Simulation summary

## hexagonal La2O3 (space group P-3m1), strontium dopant on a lanthanum site paired with a hafnium dopant on a lanthanum site (Sr_{La}–Hf_{La}), charge +1, spin 1/2, about C1 symmetry, nucleus: La with 7 O at 2.34 to 2.77 Å, 2.67 Å from the atom with the most spin
r²SCAN on HSE06 geometries results
remark: a lower, rearranged state exists; the isotropic part lacks core polarization
isotropic part of the ¹³⁹La hyperfine tensor: -14.8 MHz
anisotropic ¹³⁹La hyperfine coupling constant b (A∥ = a + 2b): 1.47 MHz